Within HSE06 on r²SCAN geometries, an O atom (bonded to 1 In, 2 Ga and 1 Zn; 3.43 Å from the defect) at an O vacancy holding one H (charge -1; as H on metal; the missing O was bonded to 1 In, 1 Ga and 2 Zn; nearest metals Zn at 1.6 Å, Zn at 1.9 Å, Ga at 2.2 Å, In at 2.6 Å and Ga at 3.0 Å) in a-InGaZnO4 model prepared by cooling at 3 K/ps (remark: such values missed their lab check; a learned potential made the glass; metals trap two of the electrons, and in HSE06 such forms are almost never as stable as charge +1; the sign means little, as η is near 1) is found to have a C_Q(¹⁷O) of 2.54 MHz.